We ran r2SCAN on NpGa₂ [P6/mmm, No. 191] and found that its main component Vzz of the EFG tensor at Ga is -0.89 ×10²¹ V/m², its η of the EFG at Ga is 0.85, its magnitude of the Ga quadrupole coupling constant is 3.66 MHz and its highest ν_NQR(Ga) is 2.04 MHz.
When Se2S [P21] is calculated with r²SCAN+rVV10, the me*[001] is 0.35 m₀, the electron m* (∥ b) is 0.89 m₀ and the electron effective mass along the a axis is 1.3 m₀.
When MgAu₄Zn₂Sn [R-3m, No. 166] is calculated with r2SCAN, the ΔEf is -0.23 eV atom⁻¹.
We ran r²SCAN shifted to the HSE06 gap on K3Ag(SO4)2 [P-3m1] and found that its ordinary index no at 589 nm (E ⊥ c) is 1.60 and its refractive index for 589 nm light polarised parallel to the c-axis is 1.62.
We ran r²SCAN+rVV10 on C₆H₂O₂N₂Cl₂ [P-1, No. 2] and found that its shortest C–H distance is 1.08 Å, its shortest O–N distance is 1.21 Å, its shortest C–N distance is 1.32 Å, its C–C nearest-neighbor distance is 1.37 Å and its shortest C–Cl distance is 1.71 Å.
When LaNi₂Ge [Pmma, No. 51] is calculated with r2SCAN, the CIELAB lightness L* is 76, the CIELAB a* is -1, the b* is 4 and the CIE 1976 a,b chroma is 4.
When Pd₂Ag [C2/m, No. 12] is calculated with r2SCAN, the computed band gap is 0.00 eV.
We ran r2SCAN on NbMn₂P₁₂ [C2/c, No. 15] and found that its K0 is 140 GPa.
When PbWO4I [C2/m] is calculated with r²SCAN+rVV10, the volume per atom is 21.0 A^3/atom.
When Fe₂NiIr [I4/mmm, No. 139] is calculated with r2SCAN, the mean imaginary dielectric constant ε₂ due to interband transitions at wavelengths of 800 to 2500 nm is 41.
When La₂YAg₂Al₇ [R-3m, No. 166] is calculated with r2SCAN, the main component Vzz of the EFG tensor at La is -3.47 ×10²¹ V/m², the η of the EFG at La is 0.00, the magnitude of the La quadrupole coupling constant is 17.3 MHz, the highest ν_NQR(La) is 3.70 MHz, the main component Vzz of the EFG tensor at Y is 2.61 ×10²¹ V/m² and the η of the EFG at Y is 0.00.
When Rb₂Pd₃S₄ [Fddd, No. 70] is calculated with r2SCAN, the E above hull is 0.0 meV per atom, the E_coh is 3.71 eV atom⁻¹ and the theoretical density is 4.57 g/cm3.